Computed values

HSE06+rVV10 on r²SCAN+rVV10 geometries run on one Fe atom on free-standing pristine monolayer 1T-PtSe2 (remark: the same calculation in r2SCAN+rVV10 missed its lab check; may not be converged) finished: energy of the transition state for crossing the sheet, with the free atom as zero = -1.44 eV
r²SCAN+rVV10 run on Ti adatom on free-standing graphene with a F-passivated six-atom pore (one ring missing), one F on each of the 6 rim atoms (remark: this method missed its lab check) finished: energy of the transition state for crossing the sheet, with the free atom as zero = -1.34 eV, relative energy of the pass-through transition state (zero: Ti atom in its bulk) = 3.53 eV, energy change from an adatom on the pristine sheet to the transition state for crossing the sheet = 0.16 eV
rev-vdW-DF2 on r²SCAN+rVV10 geometries run on one Mo atom on free-standing pristine monolayer InSe (remark: the same calculation in r2SCAN+rVV10 missed its lab check; the top is a crossing of two electronic states; the highest hop lies on one face, not in the crossing) finished: energy of the transition state for crossing the sheet, with the free atom as zero = -1.18 eV
rev-vdW-DF2 run on single K atom on freestanding 1H-NbS2 monolayer with an S divacancy formed by removing the top and bottom S atoms of one column (remark: the same calculation in r2SCAN+rVV10 missed its lab check) finished: energy of the transition state for crossing the sheet, with the free atom as zero = 0.77 eV, relative energy of the pass-through transition state (zero: K atom in its bulk) = 1.60 eV, energy change from an adatom on the pristine sheet to the transition state for crossing the sheet = 4.34 eV
rev-vdW-DF2 on r²SCAN+rVV10 geometries run on one Sc atom on free-standing pristine monolayer GaS (remark: the same calculation in r2SCAN+rVV10 missed its lab check; the highest hop lies on one face, not in the crossing) finished: energy of the transition state for crossing the sheet, with the free atom as zero = -1.04 eV
HSE06+rVV10 on r²SCAN+rVV10 geometries run on Mo adatom on free-standing O-doped 1H-WS2 monolayer (one upper-face S replaced by O) (remark: the same calculation in r2SCAN+rVV10 missed its lab check) finished: energy of the transition state for crossing the sheet, with the free atom as zero = 2.10 eV, energy change from an adatom on the pristine sheet to the transition state for crossing the sheet = 2.89 eV
RPBE on r²SCAN+rVV10 geometries run on lone Li atom on a substrate-free pristine 1T-HfS2 single layer (remark: the same calculation in r2SCAN+rVV10 missed its lab check; may not be converged) finished: energy of the transition state for crossing the sheet, with the free atom as zero = 1.04 eV
HSE06+rVV10 on r²SCAN+rVV10 geometries run on Ir adatom on free-standing single-layer 1T-PtSe2 with a V_Pt monovacancy (remark: the same calculation in r2SCAN+rVV10 missed its lab check; the highest hop lies on one face, not in the crossing) finished: energy of the transition state for crossing the sheet, with the free atom as zero = -5.63 eV, energy change from an adatom on the pristine sheet to the transition state for crossing the sheet = -2.24 eV
HSE06+rVV10 on r²SCAN+rVV10 geometries run on Zr adatom on free-standing O-doped 1H-MoS2 monolayer (one upper-face S replaced by O) (remark: the same calculation in r2SCAN+rVV10 missed its lab check) finished: energy of the transition state for crossing the sheet, with the free atom as zero = -1.90 eV, energy change from an adatom on the pristine sheet to the transition state for crossing the sheet = 1.23 eV
rev-vdW-DF2 on r²SCAN+rVV10 geometries run on lone Sr atom on a substrate-free pristine 1T-PtSe2 single layer (remark: the same calculation in r2SCAN+rVV10 missed its lab check; may not be converged) finished: energy of the transition state for crossing the sheet, with the free atom as zero = 0.23 eV
r²SCAN+rVV10 run on lone In atom on a substrate-free pristine 1T-HfSe2 single layer (remark: this method missed its lab check; may not be converged) finished: energy of the transition state for crossing the sheet, with the free atom as zero = 2.55 eV, relative energy of the pass-through transition state (zero: In atom in its bulk) = 5.19 eV
r²SCAN+rVV10 run on lone vanadium atom on a free-standing one-layer 1T-PtSe2 membrane with one missing Se atom in the top face (remark: this method missed its lab check) finished: energy of the transition state for crossing the sheet, with the free atom as zero = -2.55 eV, relative energy of the pass-through transition state (zero: V atom in its bulk) = 2.36 eV, energy change from an adatom on the pristine sheet to the transition state for crossing the sheet = 0.39 eV
rev-vdW-DF2 on r²SCAN+rVV10 geometries run on isolated N atom on free-standing pristine single-layer 1H-WS2 (remark: r2SCAN+rVV10 missed the one such barrier measured; bonds of the sheet break open; partly strain, at r2SCAN+rVV10's lattice constant) finished: energy at the translocation transition state referenced to the gas-phase atom = -0.06 eV, energy relative to ½ N2 (at the transition state for passing through) = 5.06 eV
RPBE-D3(0) on r²SCAN+rVV10 geometries run on unsupported single-layer h-BN containing one N monovacancy (V_N) with a single Se atom on it, the relaxed defect's two sides differ, and one is called the upper (remark: r2SCAN+rVV10 missed the one such barrier measured; partly strain, at r2SCAN+rVV10's lattice constant) finished: energy at the translocation transition state referenced to the gas-phase atom = -0.87 eV, energy relative to an adatom on the pristine sheet (at the transition state for passing through) = -0.46 eV
rev-vdW-DF2 on r²SCAN+rVV10 geometries run on one W atom on free-standing pristine hexagonal bilayer SiO2 (remark: the same calculation in r2SCAN+rVV10 missed its lab check; the top is a crossing of two electronic states) finished: energy of the transition state for crossing the sheet, with the free atom as zero = 0.89 eV
r²SCAN+rVV10 run on single Cr adatom on a free-standing pristine InSe monolayer (remark: this method missed its lab check; the top is a crossing of two electronic states) finished: energy of the transition state for crossing the sheet, with the free atom as zero = -0.69 eV, relative energy of the pass-through transition state (zero: Cr atom in its bulk) = 3.05 eV
r²SCAN+rVV10 run on one Pt atom on free-standing monolayer 1T-PtSe2 with one Pt vacancy (remark: this method missed its lab check) finished: energy of the transition state for crossing the sheet, with the free atom as zero = -3.36 eV, relative energy of the pass-through transition state (zero: Pt atom in its bulk) = 2.75 eV, energy change from an adatom on the pristine sheet to the transition state for crossing the sheet = 0.18 eV
HSE06+rVV10 on r²SCAN+rVV10 geometries run on one ruthenium atom on an unsupported GaS monolayer with one sulfur vacancy on the upper side (remark: the same calculation in r2SCAN+rVV10 missed its lab check; the highest hop lies on one face, not in the crossing) finished: energy of the transition state for crossing the sheet, with the free atom as zero = -1.34 eV, energy change from an adatom on the pristine sheet to the transition state for crossing the sheet = -0.06 eV
RPBE on r²SCAN+rVV10 geometries run on isolated Hf atom on free-standing monolayer h-BN with a four-atom hole (one N and its 3 neighbours) passivated by one H on each of its 6 rim atoms (remark: the same calculation in r2SCAN+rVV10 missed its lab check) finished: energy of the transition state for crossing the sheet, with the free atom as zero = 1.06 eV, energy change from an adatom on the pristine sheet to the transition state for crossing the sheet = 1.19 eV
RPBE on r²SCAN+rVV10 geometries run on Au single atom + 2 V_S2 (adjacent columns) in free-standing 1H-WS2 monolayer (remark: the same calculation in r2SCAN+rVV10 missed its lab check) finished: energy of the transition state for crossing the sheet, with the free atom as zero = 1.42 eV, energy change from an adatom on the pristine sheet to the transition state for crossing the sheet = 1.67 eV
r²SCAN+rVV10 run on one Ta atom on free-standing monolayer 1H-MoSe2 with O in place of one Se of the upper face (remark: this method missed its lab check; the atom pulls one of the sheet's from its place) finished: energy of the transition state for crossing the sheet, with the free atom as zero = -3.59 eV, relative energy of the pass-through transition state (zero: Ta atom in its bulk) = 4.72 eV, energy change from an adatom on the pristine sheet to the transition state for crossing the sheet = -1.08 eV
HSE06+rVV10 on r²SCAN+rVV10 geometries run on Sn on free-standing divacancy graphene (remark: the same calculation in r2SCAN+rVV10 missed its lab check; the highest hop lies on one face, not in the crossing) finished: energy of the transition state for crossing the sheet, with the free atom as zero = -1.86 eV, energy change from an adatom on the pristine sheet to the transition state for crossing the sheet = -1.41 eV
RPBE on r²SCAN+rVV10 geometries run on single Cu atom on free-standing monolayer 1H-MoS2 doped with O at both S sites of one column (remark: the same calculation in r2SCAN+rVV10 missed its lab check) finished: energy of the transition state for crossing the sheet, with the free atom as zero = 3.55 eV, energy change from an adatom on the pristine sheet to the transition state for crossing the sheet = 4.33 eV
RPBE on r²SCAN+rVV10 geometries run on individual Mn atom on a free-standing 1H-MoSe2 membrane with a hole of one Mo atom and the six Se atoms bonded to it (remark: the same calculation in r2SCAN+rVV10 missed its lab check; the empty opening is metastable) finished: energy of the transition state for crossing the sheet, with the free atom as zero = -4.07 eV, energy change from an adatom on the pristine sheet to the transition state for crossing the sheet = -3.90 eV
HSE06+rVV10 on r²SCAN+rVV10 geometries run on Mo adatom on a free-standing 1T-PtSe2 monolayer with a nearest-neighbour Se divacancy across the layer, one vacancy in the top and one in the bottom face (remark: the same calculation in r2SCAN+rVV10 missed its lab check; may not be converged) finished: energy of the transition state for crossing the sheet, with the free atom as zero = -3.56 eV, energy change from an adatom on the pristine sheet to the transition state for crossing the sheet = -1.99 eV
r²SCAN+rVV10 on rev-vdW-DF2 geometries run on isolated Na atom on defective free-standing ML 1H-NbS2 (one V_S, upper S sublayer) (remark: this method missed its lab check; noisy, as this method makes the sheet falsely magnetic) finished: energy of the transition state for crossing the sheet, with the free atom as zero = 1.55 eV, energy change from an adatom on the pristine sheet to the transition state for crossing the sheet = 4.78 eV
rev-vdW-DF2 run on isolated Mg atom on defective free-standing ML 1H-NbS2 (one V_S, upper S sublayer) (remark: the same calculation in r2SCAN+rVV10 missed its lab check) finished: energy of the transition state for crossing the sheet, with the free atom as zero = 0.20 eV, relative energy of the pass-through transition state (zero: Mg atom in its bulk) = 1.57 eV, energy change from an adatom on the pristine sheet to the transition state for crossing the sheet = 3.10 eV
HSE06+rVV10 on r²SCAN+rVV10 geometries run on Hf adatom on a free-standing 1T-PtSe2 monolayer with a nearest-neighbour Se divacancy across the layer, one vacancy in the top and one in the bottom face (remark: the same calculation in r2SCAN+rVV10 missed its lab check) finished: energy of the transition state for crossing the sheet, with the free atom as zero = -7.38 eV
rev-vdW-DF2 on r²SCAN+rVV10 geometries run on single Al atom on freestanding 1H-MoTe2 monolayer with an Te divacancy formed by removing the top and bottom Te atoms of one column (remark: the same calculation in r2SCAN+rVV10 missed its lab check; may not be converged) finished: energy of the transition state for crossing the sheet, with the free atom as zero = -2.19 eV, energy change from an adatom on the pristine sheet to the transition state for crossing the sheet = -0.87 eV
RPBE on r²SCAN+rVV10 geometries run on one Sr atom on free-standing pristine monolayer InSe (remark: the same calculation in r2SCAN+rVV10 missed its lab check; may not be converged) finished: energy of the transition state for crossing the sheet, with the free atom as zero = 0.37 eV
rev-vdW-DF2 on r²SCAN+rVV10 geometries run on one Ni atom on free-standing pristine monolayer 1T-HfSe2 (remark: the same calculation in r2SCAN+rVV10 missed its lab check; may not be converged) finished: energy of the transition state for crossing the sheet, with the free atom as zero = -2.71 eV
rev-vdW-DF2 on r²SCAN+rVV10 geometries run on single Mo atom on bicrystalline freestanding monolayer h-BN, 21.8° tilt boundary, 5-7 ring structure with N-N bonds (remark: the same calculation in r2SCAN+rVV10 missed its lab check; the highest hop lies on one face, not in the crossing) finished: energy of the transition state for crossing the sheet, with the free atom as zero = 0.39 eV, energy change from an adatom on the pristine sheet to the transition state for crossing the sheet = 0.65 eV